HISS run on tristrontium silicate in I4/mcm finished: computed band gap by HISS = 6.49 eV, computed excess of the least direct gap over the band gap by HISS = 0.03 eV
r2SCAN run on Ti5Os4 in P-3m1 finished: bulk modulus = 237 GPa